Computed values

Pt5AuP in P4/mmm, no. 123 / DFT (LDA) / near-Fermi-level density of states (DOS, window half-width ≈ 0.2 eV) 0.689 states/eV per atom
MoSeTe in P3m1, no. 156, lattice fixed to that of MnSeTe / PBEsol+SOC / near-Fermi-level density of states (DOS, window half-width ≈ 0.2 eV) 0.632 states/eV per atom
Mn2STe in I-42d / DFT (LDA) (remark: not the ground state) / near-Fermi-level density of states (DOS, window half-width ≈ 0.2 eV) 0.634 states/eV per atom / spin polarization near E_F -47.55 % / maximum spin magnetic moment on a single atom 4.116 μB
W2MoCo2Si4 in P3m1, no. 156 / DFT-HSE06 / near-Fermi-level density of states (DOS, window half-width ≈ 0.2 eV) 0.220 states/eV per atom